Computed values

* Na(HF)$_{2}$F·H$_{2}$O (space group P-1): r²SCAN+rVV10 calculated density 2.03 g/cm³, E$_{hull}$ (compound itself excluded from the hull) 23 meV per atom, E$_{coh}$ 3.58 eV per atom
* KCuMn$_{3}$S$_{4}$ (space group Cmme): r2SCAN calculated density 3.10 g/cm³, E$_{hull}$ (compound itself excluded from the hull) 51 meV per atom, E$_{coh}$ 3.94 eV per atom
* LiPdBe (space group P4/nmm): r2SCAN calculated density 5.24 g/cm³, E$_{hull}$ (compound itself excluded from the hull) 115 meV per atom, E$_{coh}$ 3.44 eV per atom, electronic DOS g(E$_{F}$) 0.23 per eV per atom
* CuFeBr$_{4}$ (space group P-42c): r²SCAN+rVV10 calculated density 4.30 g/cm³, E$_{hull}$ (compound itself excluded from the hull) -32 meV per atom, E$_{coh}$ 3.09 eV per atom